PBEsol on HSE06 bands with spin–orbit coupling gives cubic distrontium silicide (-0.8% biaxial strain in the (001) plane) a direction-averaged μ_e at 300 K of 68.31 cm2/V·s, an electron mobility (strain-plane average, 300 K) of 65.81 cm2/V·s, a cross-plane electron mobility (normal to the strained plane, 300 K) of 73.30 cm2/V·s, a p-type carrier mobility at 300 K (orientational average) of 19.52 cm2/V·s, a μ_p (∥ strained plane, avg., 300 K) of 20.14 cm2/V·s and a mobility of holes along the normal to the strained plane at T = 300 K of 18.28 cm2/V·s.

PBEsol on HSE06 bands with spin–orbit coupling predicts that orthorhombic GaAlN₂ in Pmmn, #59 has a direction-averaged μ_e at 300 K of 532.0 cm2/V·s, an electron mobility (strain-plane average, 300 K) of 568.7 cm2/V·s, a cross-plane electron mobility (normal to the strained plane, 300 K) of 458.5 cm2/V·s, a p-type carrier mobility at 300 K (orientational average) of 133.3 cm2/V·s, a μ_p (∥ strained plane, avg., 300 K) of 68.50 cm2/V·s and a mobility of holes along the normal to the strained plane at T = 300 K of 262.8 cm2/V·s. Measurements on Al0.5Ga0.5N (alloy, P63mc) find an electron mobility of 74 cm²/(V s) (film, 4.4e+18 carriers per cm³, n-type, Si-In co-doped). Measurements on Al0.5Ga0.5N (alloy, wurtzite, P63mc) find a hole mobility of 2.7 cm²/(V s) (film, 2.2e+17 carriers per cm³, p-type, Mg-doped, on AlN/sapphire template).

PBEsol on HSE06 bands with spin–orbit coupling gives alpha-Zr₂N₂S (-1.6% uniaxial strain along [0001]) a direction-averaged μ_e at 300 K of 204.1 cm2/V·s, an electron mobility parallel to the applied stress at 300 K of 128.0 cm2/V·s, an average electron mobility perpendicular to the stress at 300 K of 242.1 cm2/V·s, a p-type carrier mobility at 300 K (orientational average) of 206.7 cm2/V·s, a longitudinal hole mobility μ_h (along the stress, T = 300 K) of 234.2 cm2/V·s and an average μ_h normal to the stress axis at 300 K of 192.9 cm2/V·s.

PBEsol on HSE06 bands with spin–orbit coupling predicts that cubic MgTiRhAl in F-43m, #216 has a direction-averaged μ_e at 300 K of 43.75 cm2/V·s and a p-type carrier mobility at 300 K (orientational average) of 23.98 cm2/V·s.

PBEsol on HSE06 bands with spin–orbit coupling predicts that rhombohedral Al₂AsSb in R3m, #160 has a direction-averaged μ_e at 300 K of 2895 cm2/V·s, an electron mobility in the ab plane at 300 K of 3095 cm2/V·s, an electron mobility μ_e in the c direction at 300 K of 2496 cm2/V·s, an electron mobility parallel to the applied stress at 300 K of 2496 cm2/V·s, an average electron mobility perpendicular to the stress at 300 K of 3095 cm2/V·s and a p-type carrier mobility at 300 K (orientational average) of 647.2 cm2/V·s.

PBEsol on HSE06 bands with spin–orbit coupling predicts that TiAuGa in F-43m has a direction-averaged μ_e at 300 K of 212.5 cm2/V·s and a p-type carrier mobility at 300 K (orientational average) of 34.30 cm2/V·s.

PBEsol on HSE06 bands with spin–orbit coupling gives NaLi2P in R3m a direction-averaged μ_e at 300 K of 175.2 cm2/V·s, an electron mobility in the ab plane at 300 K of 141.0 cm2/V·s, an electron mobility μ_e in the c direction at 300 K of 243.6 cm2/V·s, a p-type carrier mobility at 300 K (orientational average) of 19.08 cm2/V·s, a mobility of holes parallel to the basal plane at T = 300 K of 28.50 cm2/V·s and a hole mobility along the c axis at 300 K of 0.236 cm2/V·s.

PBEsol on HSE06 bands with spin–orbit coupling predicts that tetragonal GaAl₂N₃ in I4/mmm, #139 has a direction-averaged μ_e at 300 K of 319.4 cm2/V·s, an electron mobility in the ab plane at 300 K of 348.4 cm2/V·s, an electron mobility μ_e in the c direction at 300 K of 261.4 cm2/V·s, an electron mobility (strain-plane average, 300 K) of 348.4 cm2/V·s, a cross-plane electron mobility (normal to the strained plane, 300 K) of 261.4 cm2/V·s and a p-type carrier mobility at 300 K (orientational average) of 142.1 cm2/V·s.

PBEsol on HSE06 bands with spin–orbit coupling gives orthorhombic GeSi₃ in Cmcm, #63 (-1.5% biaxial strain in the (001) plane) (remark: doubtful) a direction-averaged μ_e at 300 K of 1205 cm2/V·s, an electron mobility (strain-plane average, 300 K) of 690.5 cm2/V·s, a cross-plane electron mobility (normal to the strained plane, 300 K) of 2233 cm2/V·s, a p-type carrier mobility at 300 K (orientational average) of 1757 cm2/V·s, a μ_p (∥ strained plane, avg., 300 K) of 2391 cm2/V·s and a mobility of holes along the normal to the strained plane at T = 300 K of 488.2 cm2/V·s.

PBEsol on HSE06 bands with spin–orbit coupling predicts that trigonal NaLiCdO₂ in P3m1, #156 has a direction-averaged μ_e at 300 K of 129.1 cm2/V·s, an electron mobility in the ab plane at 300 K of 117.9 cm2/V·s and an electron mobility μ_e in the c direction at 300 K of 151.4 cm2/V·s.

PBEsol on HSE06 bands with spin–orbit coupling gives zinc-blende CdS in F-43m (+3% shear strain between [110] and [001]) a direction-averaged μ_e at 300 K of 414.3 cm2/V·s and a p-type carrier mobility at 300 K (orientational average) of 37.76 cm2/V·s. Experiment gives unstrained CdS (sphalerite, F-43m) an electron mobility of 20 cm²/(V s). Experiment gives unstrained CdS (wurtzite, P63mc) a hole mobility of 50 cm²/(V s) (300 K).

PBEsol on HSE06 bands with spin–orbit coupling predicts that trigonal InAlN₂ in P3m1, #156 (at 5 GPa) has a direction-averaged μ_e at 300 K of 875.2 cm2/V·s, an electron mobility in the ab plane at 300 K of 851.1 cm2/V·s, an electron mobility μ_e in the c direction at 300 K of 923.3 cm2/V·s, a p-type carrier mobility at 300 K (orientational average) of 37.55 cm2/V·s, a mobility of holes parallel to the basal plane at T = 300 K of 48.00 cm2/V·s and a hole mobility along the c axis at 300 K of 16.64 cm2/V·s.

PBEsol on HSE06 bands with spin–orbit coupling gives GeC in P-6m2 (-2% biaxial strain in the (0001) plane) a direction-averaged μ_e at 300 K of 885.3 cm2/V·s, an electron mobility (strain-plane average, 300 K) of 787.0 cm2/V·s, a cross-plane electron mobility (normal to the strained plane, 300 K) of 1082 cm2/V·s, a p-type carrier mobility at 300 K (orientational average) of 249.9 cm2/V·s, a μ_p (∥ strained plane, avg., 300 K) of 372.1 cm2/V·s and a mobility of holes along the normal to the strained plane at T = 300 K of 5.545 cm2/V·s.

PBEsol on HSE06 bands with spin–orbit coupling gives BaMg2N2 in P-3m1 a direction-averaged μ_e at 300 K of 44.95 cm2/V·s, an electron mobility in the ab plane at 300 K of 53.55 cm2/V·s and an electron mobility μ_e in the c direction at 300 K of 27.76 cm2/V·s.

PBEsol on HSE06 bands with spin–orbit coupling gives rhombohedral CdInPS in R3m, #160 (remark: doubtful) a direction-averaged μ_e at 300 K of 1209 cm2/V·s, an electron mobility in the ab plane at 300 K of 1226 cm2/V·s, an electron mobility μ_e in the c direction at 300 K of 1173 cm2/V·s, an electron mobility parallel to the applied stress at 300 K of 1173 cm2/V·s, an average electron mobility perpendicular to the stress at 300 K of 1226 cm2/V·s and a p-type carrier mobility at 300 K (orientational average) of 99.50 cm2/V·s.

PBEsol on HSE06 bands with spin–orbit coupling predicts that chalcopyrite zinc silicon nitride (+0.5% biaxial strain in the (001) plane) has a direction-averaged μ_e at 300 K of 379.1 cm2/V·s, an electron mobility (strain-plane average, 300 K) of 422.8 cm2/V·s, a cross-plane electron mobility (normal to the strained plane, 300 K) of 291.8 cm2/V·s, a p-type carrier mobility at 300 K (orientational average) of 46.53 cm2/V·s, a μ_p (∥ strained plane, avg., 300 K) of 47.80 cm2/V·s and a mobility of holes along the normal to the strained plane at T = 300 K of 44.00 cm2/V·s.